Calculated properties

compound & space group & case & functional & formation energy from the elements [eV atom⁻¹] & experiment \\
\hline
tetragonal cupric oxide (CuO) & P4/mbm & - & r²SCAN+U & -0.76 & CuO (C2/c): formation enthalpy = -155 kJ/mol (298 K, rounded value given as exercise data) \\
FeTlO3 & R3m, rhombohedral & - & DFT (r2SCAN) & -1.20 & - \\
rhombohedral NiCr$_{2}$GeO$_{6}$ & R3 & - & r²SCAN+U & -2.00 & - \\
monoclinic LiAg$_{2}$VO$_{4}$ (lithium silver vanadium oxide) & P2$_{1}$/c & - & DFT (r2SCAN) & -1.67 & - \\
monoclinic Cs$_{6}$LiTl$_{5}$Sn$_{7}$ intermetallic & Cm & - & DFT (r2SCAN) & -0.29 & - \\
monoclinic Cu$_{2}$TaAl intermetallic & Cm & - & DFT (r2SCAN) & -0.22 & - \\
rhombohedral NbSiSe$_{3}$ & R$\bar{3}$ & - & r²SCAN+rVV10 & -0.65 & - \\
orthorhombic gadolinium nickelate (GdNiO$_{3}$) & Pnma & - & DFT (r2SCAN) & -2.46 & - \\
CuIn2GeO6 & Pmmn & - & DFT (r2SCAN) & -1.59 & - \\
tetragonal Zr$_{2}$CrAg intermetallic & P4/nmm & spin-unpolarized & DFT (r2SCAN) & 0.07 & - \\
brookite titanium dioxide & - & - & DFT (r2SCAN) & -3.32 & formation enthalpy = -941.8 kJ/mol (brookite, 298 K) \\
monoclinic CuGaO (copper gallium oxide) & C2/m & - & DFT (r2SCAN) & -1.00 & - \\
tetragonal TiVGe (titanium vanadium germanide) & I4/mmm & - & revTPSS & -0.68 & - \\
BaGe2O4 & P21/c & - & DFT (r2SCAN) & -2.13 & - \\
RuCrBa2O6 & R-3m, rhombohedral & - & DFT (r2SCAN) & -2.41 & - \\
tetragonal Ti$_{3}$N$_{3}$Te & P4/mmm & spin-unpolarized & DFT (r2SCAN) & -1.58 & - \\
monoclinic CaNF & P2/m & - & DFT (r2SCAN) & -2.33 & - \\
triclinic sodium tetratungstate (Na$_{2}$W$_{4}$O$_{13}$) & P$\bar{1}$ & - & DFT (r2SCAN) & -2.27 & - \\
monoclinic NiIn$_{2}$O$_{5}$ (nickel indium oxide) & P2$_{1}$/c & - & r²SCAN+U & -1.29 & - \\
SrNbO2 & I4/mmm & - & DFT (r2SCAN) & -2.51 & - \\
monoclinic MgNiZrO$_{4}$ (magnesium nickel zirconium oxide) & P2/c & - & r²SCAN+U & -2.83 & - \\
monoclinic LiMgGaAlPbBi & Pm & - & DFT (r2SCAN) & -0.22 & - \\
monoclinic CuTaWO$_{7}$ (copper tantalum tungsten oxide) & Cc & - & r²SCAN+rVV10 & -2.13 & - \\
triclinic PdB$_{3}$ (palladium boride) & P$\bar{1}$ & - & DFT (r2SCAN) & -0.04 & - \\
Y3Ge & Pnma & - & DFT (r2SCAN) & -0.59 & - \\
monoclinic GeV$_{2}$O$_{7}$ & P2$_{1}$/c & - & r²SCAN+rVV10 & -2.28 & - \\
FeSc3O6 & R3 & - & r²SCAN+U & -3.34 & - \\
tetragonal CrTiNb$_{8}$O$_{7}$ (chromium titanium niobium oxide) & P4/mmm & - & DFT (r2SCAN) & -1.80 & - \\
monoclinic Ca$_{2}$CrTiO$_{6}$ (calcium chromium titanium oxide) & P2$_{1}$/c & - & r²SCAN+U & -3.04 & - \\
arsenopyrite-type RuSbS & - & - & r²SCAN+rVV10 & -0.55 & - \\
monoclinic BaCu$_{4}$O$_{5}$ (barium copper oxide) & C2/m & - & DFT (r2SCAN) & -1.19 & - \\
Mo4Si & Pnnm & - & DFT (r2SCAN) & -0.10 & - \\